Computed values

| Formula | Symmetry | Method | CBM effective mass [mₑ] |
|---|---|---|---|
| H2CdGeO4 | Pm, #6 | mBJ | 0.37 |